Computed values

Sc3AlInN5 (Imm2) by DFT (PBEsol) => directionally averaged hole effective mass (harmonic mean) 0.470 m₀, mixing energy relative to Sc3In2N5 and Sc3Al2N5 in the Immm structure 9.461 meV/atom
orthorhombic Al2 As3 Bi1 Ga2 (Fmm2, no. 42) by DFT (PBEsol) => directionally averaged hole effective mass (harmonic mean) 0.069 m₀, mixing energy relative to GaAlBi2 and GaAlAs2 in the P-4m2 structure 31.19 meV/atom
orthorhombic ordered Cd0.25Zn0.75O (Amm2, no. 38) by DFT-LDA => directionally averaged hole effective mass (harmonic mean) 0.291 m₀
hexagonal Cl6 Cs1 Mg2 Rb1 (P-6m2, no. 187) by DFT (r2SCAN) => directionally averaged hole effective mass (harmonic mean) 2.130 m₀
monoclinic Lu2 Nb1 O8 Ta1 (P2, no. 3) by DFT (PBE) => directionally averaged hole effective mass (harmonic mean) 1.968 m₀
W3TeS5 (Cm) by rev-vdW-DF2 => directionally averaged hole effective mass (harmonic mean) 0.829 m₀, mixing energy relative to WS2 and WTe2 in the R3m structure 14.00 meV/atom
CaH2O2 (P-3m1) by GLLB-SC => directionally averaged hole effective mass (harmonic mean) 1.681 m₀
YCl3 (C2/m) by LDA (VWN) => directionally averaged hole effective mass (harmonic mean) 1.376 m₀
trigonal C2 Si1 Ti1 (P3m1, no. 156) by DFT (PBEsol) => directionally averaged hole effective mass (harmonic mean) 0.324 m₀, G_Hill 77.81 GPa, aggregate Young's modulus Y (VRH) 204.0 GPa, second-order elastic constant C11 348.2 GPa, second-order elastic constant C12 133.2 GPa
Al2AsPO8 (I-4) by DFT-LDA (remark: doubtful) => directionally averaged hole effective mass (harmonic mean) 8.408 m₀
monoclinic As1 Ga5 In1 P3 Sb2 (Pm, no. 6) by DFT (PBEsol) (remark: doubtful: the gap is so narrow that the bands may be inverted) => directionally averaged hole effective mass (harmonic mean) 0.068 m₀
monoclinic Ge1 Hf1 O8 Si1 Zr1 (Pm, no. 6) by DFT (PBE) => directionally averaged hole effective mass (harmonic mean) 1.876 m₀
monoclinic As2 Fe1 Pd1 Se2 (P2_1, no. 4) by DFT (PBE) (remark: doubtful: the gap is so narrow that the bands may be inverted) => directionally averaged hole effective mass (harmonic mean) 0.576 m₀
rhombohedral Cd1 Hg1 S5 Zn3 (R3m, no. 160) by DFT (PBEsol) => directionally averaged hole effective mass (harmonic mean) 0.385 m₀, G_Hill 24.61 GPa, aggregate Young's modulus Y (VRH) 65.99 GPa, second-order elastic constant C11 99.45 GPa, second-order elastic constant C12 51.88 GPa
monoclinic F1 Fe1 O4 Te1 (C2/c, no. 15) by DFT (PBE) (remark: not the ground state; doubtful: the gap is so narrow that the bands may be inverted) => directionally averaged hole effective mass (harmonic mean) 0.851 m₀
monoclinic Ba2 Ge1 S2 Se2 (P2_1/m, no. 11) by DFT (r2SCAN) (remark: doubtful) => directionally averaged hole effective mass (harmonic mean) 0.474 m₀
monoclinic In1 N4 Sc2 Y1 (C2/m, no. 12) by DFT (PBEsol) => directionally averaged hole effective mass (harmonic mean) 0.529 m₀, G_Hill 122.4 GPa, aggregate Young's modulus Y (VRH) 302.3 GPa
monoclinic Bi1 S1 Sb1 Se1 Te1 (Cm, no. 8) by mBJ => directionally averaged hole effective mass (harmonic mean) 0.274 m₀
rhombohedral Al1 Ga2 O6 Sc1 (R3, no. 146) by DFT (PBE) (remark: doubtful) => directionally averaged hole effective mass (harmonic mean) 2.067 m₀
monoclinic O7 S1 Si2 Sn1 Zr1 (Cm, no. 8) by SCAN => directionally averaged hole effective mass (harmonic mean) 1.352 m₀
rhombohedral B3 Ca3 Li1 Mg1 N6 (R-3m, no. 166) by DFT (r2SCAN) => directionally averaged hole effective mass (harmonic mean) 0.814 m₀, ω_max(Γ) of the simulation cell 1791 1/cm
triclinic As1 O5 V1 (P-1, no. 2) by LDA+U (remark: doubtful) => directionally averaged hole effective mass (harmonic mean) 7.045 m₀
monoclinic Ge2 Se3 Sn2 Te1 (Pm, no. 6) by rev-vdW-DF2 => directionally averaged hole effective mass (harmonic mean) 0.317 m₀, mixing energy relative to SnGeSe2 and SnGeTe2 in the Pmn21 structure -0.228 meV/atom
orthorhombic K1 Na1 Nb1 O6 Ta1 (Pmmm, no. 47) by optB86b-vdW (remark: doubtful) => directionally averaged hole effective mass (harmonic mean) 1.584 m₀
monoclinic La1 Nb2 O8 Sc1 (Cm, no. 8) by DFT (PBEsol) (remark: doubtful) => directionally averaged hole effective mass (harmonic mean) 5.491 m₀
Sn2PtS3Se3 (Cm), sheet, 1 layer by DFT (r2SCAN) => directionally averaged hole effective mass (harmonic mean) 0.406 m₀
rhombohedral ordered LiCl0.6Br0.4 (R-3m, no. 166) by DFT-LDA => directionally averaged hole effective mass (harmonic mean) 0.816 m₀, G_Hill 24.85 GPa, aggregate Young's modulus Y (VRH) 61.11 GPa, second-order elastic constant C11 71.33 GPa, second-order elastic constant C12 21.63 GPa
rhombohedral Cd1 Mg1 S5 Zn3 (R3m, no. 160) by DFT-LDA => directionally averaged hole effective mass (harmonic mean) 0.523 m₀
monoclinic Ge2 O6 Sn1 (C2, no. 5) by optB86b-vdW => directionally averaged hole effective mass (harmonic mean) 2.205 m₀